Computed values

## MoTc6Co (space group P-6m2, no. 187)
r2SCAN results
formation energy from the elements: 0.10 eV/atom

## MnCN2 (space group R-3m, no. 166)
r2SCAN results
formation energy from the elements: -0.31 eV/atom

## In2Sb4Te (space group R-3m, no. 166)
r2SCAN results
formation energy from the elements: -0.13 eV/atom

## PtI2 (space group Pnnm, no. 58)
r2SCAN results
formation energy from the elements: -0.18 eV/atom
experiment: PtI2 (phase not stated): formation enthalpy -16.7 kJ/mol (298 K)